Task: estimate the r2SCAN ΔSCF on r2SCAN+rVV10 geometries result for a C atom (in a molecule with no bond to the surface; bonded to 2 H, C and Si) of intact adsorbed Si(nPr)Cl3 on amorphous SiO2 with 4.1 OH per nm² (coverage 0.69 per nm²) (remark: its lab check passed, but had no case like this; one small patch, and a learned potential made the glass; the surface is metastable, as it has a lower form).
Answer: C 1s XPS binding energy referred to the vacuum level of the surface before adsorption and calibrated to a single measured peak 289.83 eV